DFT results

hydrogen-terminated silicon (111) surface (one H per topmost atom) after uptake of 5.2 HF per square nanometer, recoil ejection of SiF3 from the surface, single trajectory, recoil energy 6.271 eV, whole SiF3 group kicked along the outward surface normal, 1 Si–Si bond to the surface, group's Si atom 1.13 Å below the topmost atom, 1.15 nm² cell, 0 K
functional: r²SCAN molecular dynamics
magnetization integrated over the atomic spheres of the SiF3 at 14.8 fs: 0.00 μB
magnetization integrated over the atomic spheres of the SiF3 at 28.3 fs: 0.00 μB
magnetization integrated over the atomic spheres of the SiF3 at 43.3 fs: 0.00 μB
magnetization integrated over the atomic spheres of the SiF3 at 61.3 fs: 0.00 μB
magnetization integrated over the atomic spheres of the SiF3 at 82.3 fs: 0.00 μB
magnetization integrated over the atomic spheres of the SiF3 at 109.3 fs: 0.00 μB